{"formula": "cubic Na2O (110) deposited on orthorhombic Bi2Al4O9 (010)", "xc": "r²SCAN+rVV10 with HSE06 band edges", "valence offset (film less substrate) [eV]": 0.58, "conduction offset (film less substrate) [eV]": 0.31}
{"formula": "I4/mmm Ba2PbO4(001) on F-43m SiC(100)", "xc": "r²SCAN+rVV10 with HSE06 band edges", "valence offset (film less substrate) [eV]": -1.26, "conduction offset (film less substrate) [eV]": -1.08}